A neutral vacancy on the silicon sublattice (VSi) (site 4 of 5) in SnSi$_5$N$_8$ (Pm) (28-atom cell, from the pure elements) was studied in r2SCAN meta-GGA (remark: doubtful: the cell, or its vacuum, may be too small for this result), where its defect formation energy equals 10.31 eV.
InGaNSb (P3m1) was studied in PET-OMat-S (machine-learned potential) (remark: without LO-TO splitting), where its top optical phonon equals 496 cm-1.
Pt$_2$NiPd$_2$ (Cm) was studied in DFT-LDA, where its net moment equals 0.30 μB/atom.
Ta$_2$NbSi$_6$ (C222) was studied in DFT (PBEsol), where its density of states within about 0.4 eV of the Fermi level equals 0.315 states/eV per atom.
A neutral vacancy on the rubidium sublattice (VRb) in cubic perovskite rubidium magnesium fluoride (Pm-3m) (40-atom cell) was studied in r2SCAN meta-GGA, where its calculated widest gap near the Fermi level equals 8.252 eV and its calculated gap between filled and empty levels equals 0.000 eV.
Within DFT (PBEsol), a (010)-oriented Li$_2$VMoO$_4$ surface (C2/m) (5.5 Å film) is found to have a surface energy of 1.44 J/m2.
Within DFT-LDA, Zn substituting for In (site 2 of 2) in InGaAlN3 (Cm) (1 in 4) (remark: doubtful) is found to have a net spin moment of the cell of 0.000 μB and a largest spin moment on one atom of 0.000 μB.
Neutral carbon in an interstitial position ($\mathrm{C_{i}}$) in TiPdGe (P31m) (27-atom cell, from the pure elements) was studied in DFT (PBEsol), where its defect formation energy equals 1.55 eV.
Within r2SCAN meta-GGA, a nanosheet of MoSTe is found to have a lattice constant a of 3.367 Å, a mean distance to the nearest neighbour of 2.526 Å, a height between the outermost atoms of 3.351 Å and a mean distance from S to its 3 nearest neighbours of 2.434 Å.
a (010)-oriented orthorhombic cadmium orthostannate surface (10.0 Å film) was studied in DFT (PBEsol), where its mean distance to the nearest neighbour equals 2.101 Å, its distance between the film's outermost nuclei equals 8.631 Å and its shortest distance between two atoms equals 2.041 Å.
Within DFT (PBEsol), a (010)-oriented BaAg$_2$SnSe$_4$ surface (I222) (11.6 Å film) (remark: doubtful: it includes the strain energy of another functional's geometry) is found to have a surface energy of 0.25 J/m2.
Within DFT (PBE), a (100)-oriented ZrTiGeSi$_3$ surface (C2) (6.6 Å film) is found to have a mean distance to the nearest neighbour of 2.560 Å, a distance between the film's outermost nuclei of 4.723 Å and a shortest distance between two atoms of 2.464 Å.